DFT results

G0W0 from r2SCAN, before the exciton predicts that PbInF7 [P21] has a computed band gap by G0W0, before the exciton of 5.60 eV.